Task: estimate the PBEsol+U+SOC result for the (100) face of NdNi2P2 (I4/mmm) (3.9 Å thick layer).
Answer: calculated band gap Eg 0.00 eV

Task: estimate the PET-OMat-S (machine-learned potential) result for the (101) face of Au4PtY5 (P4/mmm) (13.9 Å thick layer).
Answer: surface energy 1.03 J/m²

Q: What does r2SCAN give for YZn6Zr (P-6m2)?
A: The average volume per atom is 17.1 Å3/atom.

Task: estimate the PET-OMat-S (machine-learned potential) result for the (001) face of Bi2NiO6 (P4_2/mnm) (19.5 Å thick layer).
Answer: surface energy 1.61 J/m²